{"compound": "CuFeIO6", "space_group": "Pc", "method": "DFT (r2SCAN)", "Cu-projected spin moment magnitude from a calculation with spin-orbit coupling [μB]": 0.67, "Fe-projected spin moment magnitude from a calculation with spin-orbit coupling [μB]": 3.84}
{"compound": "C18H22MgO14", "space_group": "P-1", "method": "hybrid DFT (HSE06)", "calculated min. direct gap [eV]": 4.27, "calculated band-gap energy (incl. SOC) [eV]": 4.18}
{"compound": "tetragonal In6 Sc1 Zr1", "space_group": "#123", "method": "DFT (r2SCAN)", "calculated energy gap [eV]": 0.00}
{"compound": "tetragonal scandium oxyfluoride", "space_group": "#92", "method": "DFT (r2SCAN)", "convex hull distance ΔE_hull [meV per atom]": 102, "E_coh [eV atom⁻¹]": 6.56, "theoretical density [g/cm^3]": 3.51}